Calculations on a surface Si atom (bonded to 4 Si, and to Si of the adsorbate; 1.7 Å below the adsorbate-free surface's top heavy atom) beside reacted SiCl2 (split into ClSi (on Si) and Cl (on Si)) on bare Si(100) p(2×2) surface with tilted dimers (θ = 0.85 nm⁻²) with r2SCAN+rVV10 (remark: other products may be lower) yield a Si-Si bond length (min) of 2.34 Å, a length of the longest silicon–silicon bond of 2.41 Å and a Si–Si bond distance to the adsorbed species of 2.59 Å.